formula, symmetry, method, result
CaLaPdPt, F-43m, DFT-r2SCAN, Im ε_inter at ħω = 0.5 eV 12; Im ε_inter at ħω = 0.75 eV 6.7; Im ε_inter at ħω = 1 eV 8.8; Im ε_inter at ħω = 1.25 eV 21; Im ε_inter at ħω = 1.5 eV 20; Im ε_inter at ħω = 2 eV 15
orthorhombic Eu₃InO₆, "Cmc2₁, no. 36", DFT-r2SCAN, ⟨q_Bader⟩(Eu) 2.07 e; ⟨q_Bader⟩(In) 1.77 e; ⟨q_Bader⟩(O) -1.33 e
Heusler Pd₂MnGe, -, DFT-r2SCAN, stiffness coefficient c11 156 GPa; stiffness coefficient c12 145 GPa; stiffness coefficient c44 54.0 GPa
cubic ScCoSb, "F4̄3m, no. 216", DFT-r2SCAN, cell volume per atom 18.9 Å³ per atom
orthorhombic La₃ScIn₂, "Ibam, no. 72", DFT-r2SCAN, Sc atomic magnetic moment μ(Sc) 0.46 Bohr magnetons; In atomic magnetic moment μ(In) -0.06 Bohr magnetons
Dy2OS2, Pnma, DFT-r2SCAN, electron effective mass 0.52 m₀
trigonal Nb₁₀Ge₆N, "P3̄1m, no. 162", DFT-r2SCAN, average QTAIM atomic volume of Nb 14.9 Å3; average QTAIM atomic volume of Ge 18.4 Å3; average QTAIM atomic volume of N 10.5 Å3
triclinic C₁₃H₁₂N₄O, "P1̄, no. 2", r2SCAN+rVV10, formation energy per atom -0.02 eV per atom
cubic Y₂PtAu, "Fm3̄m, no. 225", DFT-r2SCAN, L* (CIELAB colour) 65; a* coordinate in CIELAB color space 14; b* value 6; C* (CIELAB color) 15
NiZnGa, Pmmm, DFT-r2SCAN, ωp 6.42 eV; root mean square (RMS) electron velocity on the Fermi surface 8.13 ×10⁵ m/s; figure of merit ρ0λ 10.4 ×10⁻¹⁶ Ω m²; lowest plasma frequency ωp 5.63 eV; ħω_p (max) 6.94 eV; resistivity–mean free path product along the best axis 9.41 ×10⁻¹⁶ Ω m²
Y3Ga4Al7, C2/m, DFT-r2SCAN, number of 4d electrons per yttrium atom in filled states 2.3; mean energy of the filled yttrium 4d states measured from the Fermi level -2.65 eV; number of 4s electrons per gallium atom in filled states 1.0; mean energy of the filled gallium 4s states measured from the Fermi level -7.48 eV; number of 4p electrons per gallium atom in filled states 2.4; mean energy of the filled gallium 4p states measured from the Fermi level -3.83 eV
cubic Laves phase GdMg₂, -, DFT-r2SCAN, largest local spin moment inside an integration sphere 7.65 Bohr magnetons
tetragonal ScAg₃Zn₄, "P4/mmm, no. 123", DFT-r2SCAN, L* (CIELAB colour) 77; a* coordinate in CIELAB color space 4; b* value 0.00; C* (CIELAB color) 4
Bi2CuTiO6, P21/c, DFT-r2SCAN, density of states effective mass for electrons 21 m₀; 300 K effective density of conduction-band states NC 2.4e+21 cm^-3; separation between the lowest conduction band and the next one of the same spin 0.00 eV; valence-band hole effective mass 1.4 m₀; hole density-of-states effective mass 1.4 m₀; effective density of states in the valence band at room temperature 4e+19 cm^-3
Ba2PN3, P-1, DFT-r2SCAN, density of states effective mass for electrons 1.1 m₀; 300 K effective density of conduction-band states NC 3e+19 cm^-3; energy difference between the first and second conduction bands 0.01 eV; valence-band hole effective mass 2.2 m₀; hole density-of-states effective mass 3.8 m₀; effective density of states in the valence band at room temperature 1.8e+20 cm^-3
monoclinic Pd₅Au₅Al₂, "C2/m, no. 12", DFT-r2SCAN, calculated band gap with SOC 0.00 eV
hexagonal YNi₂Sb, "P6₃/mmc, no. 194", DFT-r2SCAN, 400–700 nm absorption cross section per volume of a sphere in water in the small-particle limit 18 μm²/μm³; 700–1350 nm absorption cross section per volume of a sphere in water in the small-particle limit 8.8 μm²/μm³
CaIrCuSi2, I-4m2, DFT-r2SCAN, Ca-site Vzz -0.99 ×10²¹ V/m²; electric field gradient asymmetry η at the calcium nucleus 0.00; absolute value of eQV_zz/h at the calcium nucleus 0.973 MHz; highest zero-field quadrupole resonance frequency of the Ca nuclei 0.208 MHz; Cu-site Vzz 2.41 ×10²¹ V/m²; electric field gradient asymmetry η at the copper nucleus 0.00
Y4Ga2Te, I-42d, DFT-r2SCAN, cell volume per atom 26.3 Å³ per atom
rhombohedral Pb₂EuI₆, "R3̄m, no. 166", r2SCAN+rVV10, magnetic polarization J 0.21 T
hexagonal TaAl₅, "P6₃22, no. 182", DFT-r2SCAN, bare conduction-electron plasma energy Ep 3.85 eV; lowest principal unscreened plasma frequency 3.70 eV; position of the lowest plasmon resonance 17.57 eV; solar absorptance of an opaque sample 41 %; luminous transmittance of a 10 nm thick film 15 %; spectral extent of optical hyperbolicity 0.00 eV
HfTiIn2, P4/mmm, DFT-r2SCAN, Hf 5d PDOS at EF (states/eV/Hf atom) 0.76; Ti 3d PDOS at EF (states/eV/Ti atom) 0.84; In 5s PDOS at EF (states/eV/In atom) 0.013; In 5p PDOS at EF (states/eV/In atom) 0.14
Tb6Ni2Ga, Immm, DFT-r2SCAN, bare conduction-electron plasma energy Ep 1.95 eV; lowest principal unscreened plasma frequency 1.57 eV; position of the lowest plasmon resonance 13.08 eV; Q_LSP (−ε′/ε″) at 633 nm 0.20; solar absorptance of an opaque sample 41 %; luminous transmittance of a 10 nm thick film 26 %
matlockite (lead chloride fluoride), -, DFT-r2SCAN, electron effective mass in the ab plane 0.54 m₀; me*[001] 0.34 m₀